OsSi (space group Pm-3m), free-standing 1.15 nm diameter [100] nanowire, 24 atoms per repeat, as Os12Si12, 300 K, current along the wire / PBEsol + non-self-consistent spin-orbit coupling on rescaled r²SCAN geometries (remark: not checked against measurements; run without spin, though it may be magnetic) / G_ball: 10.5 G₀ / ballistic conductance per unit area: 0.784 ×10¹⁵ S/m² / (G_bal/A)/(G_bal/A)_bulk: 2.21 / σ/σ_bulk in the constant relaxation time approximation with τ = τ_bulk: 1.12
In-Ga-Zn oxide (amorphous, 2:1:3 metal atomic ratio), Ga atom (with a share of the trapped electrons; neighbours O at 1.87, 1.88 and 1.91 Å; nearest metal In at 2.58 Å; 2.49 Å from the defect) at interstitial H (charge -1; as a hydroxyl; nearest metals Zn at 2.4 Å, Ga at 2.5 Å, Ga at 2.5 Å, Ga at 2.6 Å and Zn at 3.3 Å) / LAK on r²SCAN geometries (remark: such values missed their lab check; a learned potential made the glass; metals trap two of the electrons, and in HSE06 such forms are almost never as stable as charge +1; includes a lasting rearrangement of the glass; the sign means little, as η is near 1) / nuclear quadrupole coupling constant C_Q of ⁷¹Ga: -16.4 MHz / asymmetry parameter of the nuclear quadrupole interaction: 0.85